Within GGA-PBEsol, ordered NaTa0.5Nb0.5O3 (R3) is found to have a B_0 of 128 GPa. Within PBE+D3(BJ), CuAlCl2Br2 (Cm) (uniaxial strain ∥ [010]: -2%) (remark: doubtful) is found to have a hole conductivity effective mass (directional harmonic mean) of 2.587 m0. Within GGA-PBEsol, ordered Hf0.2Zr0.6Ti0.2N (Cm) (+2.4% [001] uniaxial strain, lateral dimensions fixed) is found to have a mean NN distance of 2.220 Å, a shortest N–neighbor distance in the first coordination shell of 2.178 Å and a distance from N to its farthest first-shell neighbor of 2.354 Å. InGa3Al2P6 (Pm) was studied in GGA-PBE, where its B_0 equals 75 GPa.